Computed values

PdTaNbS6 [Cm]
functional: rev-vdW-DF2
magnetic moment per atom: 0.0 μB/atom